DFT results

According to r2SCAN+rVV10 shifted to the HSE06 gap, triclinic PtB2S4O16 (space group No. 2) has a refractive index at 589 nm (at 38° from a) of 1.64, a refractive index at 589 nm (at 5° from b) of 1.66 and a refractive index at 589 nm (at 32° from c) of 1.69.
At the r2SCAN+rVV10 level, C18H12FeN5O3 (space group P21) shows a mean Bader basin volume (Fe) of 9.2 Å³, a mean Bader basin volume (C) of 9.9 Å³, a mean Bader basin volume (O) of 18.3 Å³, a mean Bader basin volume (N) of 12.3 Å³ and a mean Bader basin volume (H) of 6.0 Å³.
According to r2SCAN+rVV10, rhombohedral YI3 (space group No. 148) has an elastic constant (C15) of -1.4 GPa.
According to r2SCAN, orthorhombic CsAgF5 (space group No. 71) has a largest spin moment within a sphere of 0.11 μB.
At the r2SCAN+rVV10 level, trigonal Cs3SrCu2Br9 (space group No. 164) shows a magnetic moment of 0.00 μB per atom.
At the HSE06 level, orthorhombic BaSn3Te4 (space group No. 65) shows a calculated least direct gap of 0.68 eV, a calculated band gap with spin-orbit coupling of 0.39 eV and a calculated least direct gap with spin-orbit coupling of 0.44 eV.
According to r2SCAN+U+rVV10, NaFeBr4 (space group Pnma) has a mean Bader basin volume (Na) of 10.2 Å³, a mean Bader basin volume (Fe) of 12.2 Å³ and a mean Bader basin volume (Br) of 40.3 Å³.
At the r2SCAN level, rhombohedral PdTi3Se6 (space group No. 148) shows a field gradient Vzz (Se) of 10.2 ×10²¹ V/m² and a field gradient's asymmetry (Se) of 0.12.